We ran PET-OMAD-S (machine-learned potential) on Mg3Sb2As2P2 in P-42m, #111 (2 + 2 superlattice) and found that its volume is 26 Å³/atom.

When a 2D form of CrPCl (two layers, parallel, P over Cl) is calculated with r2SCAN+rVV10 (remark: doubtful: the smearing may have much effect on the result), the electron affinity is 6.7 eV.